Heusler ScNi2Ga by GGA-PBEsol => net spin moment 0.0 Bohr magnetons per atom
CdZn(CO3)2 [P-1], temperature: 300 by Boltzmann equation in r2SCAN => r2SCAN direction-averaged lattice thermal conductivity κ_L at 300 K 2.2 W/m·K, lattice contribution to the thermal conductivity along the least conducting axis at 300 K, calculated by solving the BTE with the r²SCAN functional 1.94 W/m·K, ratio of maximum to minimum directional lattice thermal conductivity at 300 K from the Boltzmann transport equation with the r2SCAN functional 1.27, mode-averaged phonon linewidth normalized by frequency at 300 K with the r2SCAN meta-GGA 3.7 %, fraction of the phonon thermal conductivity carried by interband tunneling at 300 K (r2SCAN BTE) 24 %
HgZn2S3 [Cc] by r2SCAN+rVV10 => ε(0) 12
PdSn3 [Cmce], spin polarization neglected by r²SCAN => formation energy -0.2 eV/atom
NaNb2CS2 [P-3m1] by r²SCAN => formation energy -1.1 eV/atom
Cu2CdTiTe4 [P-42m] by r²SCAN => ε(0) 9
RbAg3Nb4O12 [C2/m] by r²SCAN => formation energy -2.2 eV/atom
Os2MoAl [Fm-3m] by r²SCAN => formation energy -0.2 eV/atom
ZnBe3Te4 [P-4m2] by HSE => calculated direct gap E_g^dir 2.65 eV
LiGa2 [Imma] by r²SCAN => E_hull (compound itself excluded from the hull) 27 meV atom⁻¹, density of states at the Fermi level 0.21 per eV per atom
CsRbCa2F6 [Fm-3m] by r2SCAN+rVV10 => mass per unit volume 3.86 g/cm3, E_hull (compound itself excluded from the hull) 3 meV atom⁻¹, cohesive energy per atom 4.91 eV/atom
HgIn [R-3m] by r2SCAN+rVV10 => maximum directional plasma frequency ω_p,max 9.55 eV, largest minus smallest principal plasma frequency 0.42 eV
TaMoSe3Br [P3m1] by HSE => calculated direct gap E_g^dir 0.75 eV
LiLaF4 [Amm2] by r²SCAN => V/N 15 Å³/atom
La2CdH2 [I4/mmm] by rev-vdW-DF2 => V/N 21 Å³/atom
Na5InS2 [P4/nmm] by r2SCAN+rVV10 => mass per unit volume 2.58 g/cm3, E_hull (compound itself excluded from the hull) 58 meV atom⁻¹, cohesive energy per atom 2.76 eV/atom, density of states at the Fermi level 0.17 per eV per atom
Na3AuS2 [R-3c] by r2SCAN+rVV10 => mass per unit volume 4.02 g/cm3, E_hull (compound itself excluded from the hull) -19 meV atom⁻¹, cohesive energy per atom 3.26 eV/atom
BiAl(BO3)2 [C2] by HSE => net spin moment 0.0 Bohr magnetons per atom
NaBeP [P6_3/mmc] by GW (G0W0@r2SCAN) => calculated E_gap 2.6 eV
RbCrSe [P4/nmm] by HSE => calculated E_gap 0.4 eV
molybdic oxide [Pc] by r²SCAN => formation energy -2.1 eV/atom; vs lab value: MoO3 (orthorhombic MoO3 type, Pnma): formation enthalpy = -180.3 kcal/mol (298 K)
Sr2ZrTiO6 [P4/mmm] by r²SCAN => mass per unit volume 5.18 g/cm3, E_hull (compound itself excluded from the hull) 49 meV atom⁻¹, cohesive energy per atom 6.57 eV/atom
K2(NO3)I [R32] by the Bethe-Salpeter equation for an X-ray absorption spectrum (on r2SCAN's bands) => Bethe–Salpeter O 1s photoabsorption cross section at the lowest-energy peak 2.437 Mb
sodium stannite [P2_12_12_1] by r2SCAN+rVV10 with independent particles and HSE06's gap, where absorption reaches 1 per μm (remark: by direct transitions alone, 0.05 eV above the indirect gap) => absorption onset (α = 1 μm⁻¹) 3.23 eV